DFT results

compound, space group, theory, remark, Pugh's ductility index (B/G), longitudinal sound velocity [km/s], transverse wave speed c_T [km/s], v_m [km/s], Θ_D [K], minimum lattice thermal conductivity κ_min [W m⁻¹ K⁻¹]
triclinic CuSeO3, "P-1, no. 2", DFT-r2SCAN, -, 1.42, 3.23, 1.95, 2.15, 269, 0.70
rhombohedral Sc4CuZnAl2, "R-3m, no. 166", DFT-r2SCAN, "metallic, and in good metals electrons carry most of the heat", 1.66, 6.15, 3.55, 3.95, 442, 1.0
rhombohedral Ta3NbFe8, "R3m, no. 160", DFT-r2SCAN, "metallic, and in good metals electrons carry most of the heat", 1.95, 5.42, 2.99, 3.34, 417, 1.1
monoclinic BaSr2(BO3)2, "C2/m, no. 12", DFT-r2SCAN, -, 1.77, 4.39, 2.49, 2.77, 338, 0.88
monoclinic Pb6LaO7Cl, "C2/m, no. 12", r2SCAN+rVV10, -, 2.15, 2.43, 1.30, 1.45, 158, 0.37
SrScPd2Al4, Amm2, DFT-r2SCAN, "metallic, and in good metals electrons carry most of the heat", 1.94, 5.01, 2.77, 3.08, 342, 0.81
triclinic C4H8N2O2S, "P-1, no. 2", r2SCAN+rVV10, -, 3.10, 3.60, 1.71, 1.92, 274, 0.89
triclinic PdAg4Au7, "P-1, no. 2", DFT-r2SCAN, "metallic, and in good metals electrons carry most of the heat", 4.54, 3.41, 1.40, 1.59, 183, 0.52
tetragonal YAuIn3, "I4mm, no. 107", DFT-r2SCAN, "metallic, and in good metals electrons carry most of the heat", 2.51, 3.55, 1.81, 2.03, 209, 0.48
orthorhombic Sc2Ni3Pt3, "Pmmm, no. 47", DFT-r2SCAN, "metallic, and in good metals electrons carry most of the heat", 2.02, 4.99, 2.72, 3.04, 373, 0.99
orthorhombic La3ZrAs4, "Cmmm, no. 65", r2SCAN+rVV10, "metallic, and in good metals electrons carry most of the heat", 1.64, 4.90, 2.84, 3.16, 315, 0.66
rhombohedral Ba2Nb3WO12, "R-3m, no. 166", r2SCAN+U, -, 1.33, 5.96, 3.65, 4.03, 479, 1.2
monoclinic Fe6O7F5, "C2, no. 5", r2SCAN+U, -, 2.06, 6.86, 3.72, 4.15, 557, 1.6
hexagonal PrCrGe3, "P6_3/mmc, no. 194", DFT-r2SCAN, "metallic, and in good metals electrons carry most of the heat", 1.55, 4.65, 2.74, 3.04, 336, 0.78
Bi6ZnO8(SO4)2, C2, DFT-r2SCAN, -, 1.82, 3.48, 1.96, 2.18, 267, 0.69
trigonal Au3Bi5Sb, "P31m, no. 157", r2SCAN+rVV10, "metallic, and in good metals electrons carry most of the heat", 3.73, 2.53, 1.13, 1.27, 125, 0.29
Ba2TmNbO6, Fm-3m, DFT-r2SCAN, -, 1.66, 6.28, 3.63, 4.03, 488, 1.2
K4Zn2SnGe, Amm2, DFT-r2SCAN, -, 1.94, 3.11, 1.72, 1.92, 177, 0.35
trigonal V2W7, "P-3m1, no. 164", DFT-r2SCAN, "metallic, and in good metals electrons carry most of the heat", 2.23, 5.29, 2.80, 3.13, 375, 0.98
hexagonal La3RuIn, "P6_3/mmc, no. 194", DFT-r2SCAN, "metallic, and in good metals electrons carry most of the heat", 1.66, 3.32, 1.92, 2.13, 204, 0.41
trigonal Cu2FeAlO4, "P-3m1, no. 164", r2SCAN+U, -, 2.57, 7.01, 3.55, 3.98, 538, 1.6
tetragonal Hf4ZrC5, "I4/m, no. 87", DFT-r2SCAN, "metallic, and in good metals electrons carry most of the heat", 1.28, 6.59, 4.07, 4.49, 575, 1.5
orthorhombic Sc3Ni4Ge4, "Immm, no. 71", DFT-r2SCAN, "metallic, and in good metals electrons carry most of the heat", 1.63, 6.17, 3.58, 3.97, 481, 1.2
tetragonal NdMn2Si2, "I4/mmm, no. 139", DFT-r2SCAN, "metallic, and in good metals electrons carry most of the heat", 1.32, 5.63, 3.46, 3.81, 435, 1.0